crystal  symmetry  system  functional  remark  substitution energy [eV]
cubic CuH3NCl  No. 199  oxygen on the chlorine site, on 1 of 8 sublattice sites  DFT-LDA  doubtful: it includes the strain energy of another functional's geometry  1.28